Calculated properties

[hybrid DFT (HSE06)] strontium selenite in Pnma: electronic dielectric constant = 3.13, index of refraction (n) = 1.77, birefringence = 0.062, electronic zero-frequency reflectivity R(0) = 0.077, electronic polarizability αe = 7.60 Å³ per formula unit
[hybrid DFT (HSE06)] MgGeSe3 in P21/m: electronic dielectric constant = 6.13, index of refraction (n) = 2.48, birefringence = 0.279, electronic zero-frequency reflectivity R(0) = 0.180, electronic polarizability αe = 19.6 Å³ per formula unit
[hybrid DFT (HSE06)] orthorhombic antiperovskite Ca3AsN: electronic dielectric constant = 7.06, index of refraction (n) = 2.66, birefringence = 0.008, electronic zero-frequency reflectivity R(0) = 0.205, electronic polarizability αe = 17.0 Å³ per formula unit
[r²SCAN+U and HSE06] MgMnGaO4 in P4122: electronic dielectric constant = 3.92, ionic contribution to the dielectric constant = 5.98, index of refraction (n) = 1.98, birefringence = 0.138, electronic zero-frequency reflectivity R(0) = 0.108, electronic polarizability αe = 8.53 Å³ per formula unit